the Wannier-Mott model (on r2SCAN's masses and permittivity) predicts that Ca2C in Pnma has an effective Bohr radius of the Mott-Wannier exciton of 12.2 Å and an Eb (Wannier-Mott) of 0.060 eV.